Formula & Space group & System & Method & Hole mass (harmonic mean over directions) [m_e] & Shear modulus (Hill average) [GPa] & Young's modulus (Hill average) [GPa] & Largest spin moment on one atom [μB] & Poisson's ratio (Hill average) & Longitudinal speed of sound in a polycrystal [km/s] \\
\hline
CsGdSeS & P2/c & 2 + 2 superlattice & DFT (PBEsol) & 0.456 & 23.55 & 59.03 & 6.926 & 0.254 & 3.599 \\